When TiTa₂Ge₂Si₄ (space group C222) is calculated with DFT (PBE), the volume is 15.1 Å³/atom.
When LiAgCl₂ (space group R3̄m) is calculated with DFT (PBEsol), the volume is 18.5 Å³/atom.